When LiMn2Pd3 [Pmma] is calculated with r2SCAN meta-GGA, the density is 8.42 g/cm³, the energy above competing phases is -1 meV/atom, the cohesive energy is 3.89 eV/atom and the states at Fermi level is 0.19 per eV per atom.